Computed values

Within HSE06 hybrid DFT, UGeI₆ (C2/m) is found to have a calculated band gap Eg of 2.0 eV.
C₁₀H₁₃NO₆ (P1) was studied in HSE06 hybrid DFT, where its calculated band gap Eg equals 5.4 eV.
Ce3S4 (I-43d) was studied in HSE06 hybrid DFT, where its calculated band gap Eg equals 0.0 eV.
Within HSE06 hybrid DFT, EuBr₂ (europium dibromide) (P4/n) is found to have a calculated band gap Eg of 3.3 eV.
Sm2Ni2In (Cmmm) was studied in r2SCAN meta-GGA (remark: 4f levels left out), where its calculated band gap Eg equals 0.0 eV.
Within HSE06 hybrid DFT, Ag₂CdPdCl₆ (P1) is found to have a calculated band gap Eg of 2.3 eV.
Within HSE06 hybrid DFT, C₁₂H₃₀N₈O₆Pt (P1̄) is found to have a calculated band gap Eg of 3.6 eV.
DyCu3Mn4O12 (Im-3) was studied in r2SCAN+U (remark: 4f levels left out), where its calculated band gap Eg equals 0.0 eV.
Cr(SO₄)₂Br (C2/m) was studied in HSE06 hybrid DFT, where its calculated band gap Eg equals 0.1 eV.
ordered SnSe₀.₅S₁.₅ (Pmn2₁) was studied in HSE06 hybrid DFT, where its calculated band gap Eg equals 1.6 eV.
C14H11NO (P21) was studied in HSE06 hybrid DFT, where its calculated band gap Eg equals 3.6 eV.
Within HSE06 hybrid DFT, Mn₂SnS₆ (C2/m) is found to have a calculated band gap Eg of 1.0 eV.